First-principles data

Compound, System, Functional, Remark, Result
"OH/NH-terminated β-Si3N4(0001) (6.0 and 6.0 nm⁻², respectively)", "ordered monolayer of the silanetriol C12H25F3O3Si (O-H* + R-Si(OH)3 → O-Si(OH)2R* + H2O, R = 12,12,12-trifluorododecyl), surface density 2 molecules per nm², 1 in each cell", r²SCAN+rVV10 on rev-vdW-DF2 geometries, this kind of calculation missed its lab check; such changes were mostly too negative; the silanes aren't cross-linked, WF shift vs. uncoated substrate (flat-band vacuum-level step) -0.27 eV
the transition state of the gas-phase ligand exchange NbCp(CO)4 + AlH3 → NbH(CO)4 + AlH2Cp, "singlet path, step 1 of 2", ωB97X-D3(BJ), -, aluminum–carbon distance for the bond that the reaction forms 2.29 Å; Al-C Mayer bond order (bond formed by the reaction) 0.47